| formula | symmetry | system | method | remark | result |
|---|---|---|---|---|---|
| GeSi | Pm | +1% biaxial strain in the (001) plane | PET-OMAD-S (machine-learned potential) | - | energy relative to the unstrained cell 2.253 meV/atom; mean in-plane stress, positive in tension 1.676 GPa |
| Ag3Ge2Zn3 | Pmm2 | +1.6% biaxial strain in the (001) plane | GGA-PBE | doubtful | energy relative to the unstrained cell 1.749 meV/atom |
| In2N4ScY | I4/mmm | +1.5% shear strain between [001] and [100] | SevenNet-l3i5 (machine-learned potential) | - | energy relative to the unstrained cell 0.803 meV/atom; shear stress 1.304 GPa |
| tetrataenite (FeNi) | - | -1.6% uniaxial strain along [001] | SevenNet-0 (machine-learned potential) | - | energy relative to the unstrained cell 1.279 meV/atom; uniaxial stress, positive in tension -2.263 GPa |
| SrSbSe2F | P4/nmm | +1.2% biaxial strain in the (001) plane | revPBE+D3(BJ) | - | energy relative to the unstrained cell 2.332 meV/atom; mean in-plane stress, positive in tension 1.312 GPa |
| Ag6Cu8NiPt | Pm | +2.4% biaxial strain in the (010) plane | EAM (force field) | - | energy relative to the unstrained cell 8.683 meV/atom; mean in-plane stress, positive in tension 4.020 GPa |
| trigonal Te | P3121 | +1% biaxial strain in the (10-10) plane | PBEsol+D3 | - | energy relative to the unstrained cell 1.312 meV/atom; mean in-plane stress, positive in tension 0.694 GPa |
| Pb2ZrSnO6 | I4mm | +1% biaxial strain in the (001) plane, other dimensions held | LDA | - | energy relative to the unstrained cell 2.956 meV/atom; mean in-plane stress, positive in tension 3.440 GPa |
| AlC2W3 | P6_3/mmc | +2.25% biaxial strain in the (0001) plane | MACE-MPA-0 (machine-learned potential) | - | energy relative to the unstrained cell 13.66 meV/atom; mean in-plane stress, positive in tension 7.696 GPa |
| MgO2Zn | P3m1 | +0.75% biaxial strain in the (11-20) plane | PBEsol+D3 | - | energy relative to the unstrained cell 0.521 meV/atom; mean in-plane stress, positive in tension 0.996 GPa |
| purple plague (Al2Au) | Fm-3m | -1% uniaxial strain along [111] | EAM (force field) | - | energy relative to the unstrained cell -0.903 meV/atom; uniaxial stress, positive in tension 1.491 GPa |
| Hg2SSe | P3m1 | +3% biaxial strain in the (0001) plane, other dimensions held | GGA-PBE | - | energy relative to the unstrained cell 17.58 meV/atom; mean in-plane stress, positive in tension 2.974 GPa |